Simulation summary

1. MoCr2Si6 (001) (space group C222, orthorhombic), 6.4-Å-thick slab: MACE-MPA-0 (machine-learned potential) surface energy σ 1.72 J/m2
2. In4GaP5 (space group R3m, rhombohedral): PBE lattice parameter a 4.152 Å, cell parameter along the c axis 50.92 Å, theoretical density 4.481 g/cm3, ⟨dNN⟩ 2.518 Å, shortest interatomic distance 2.385 Å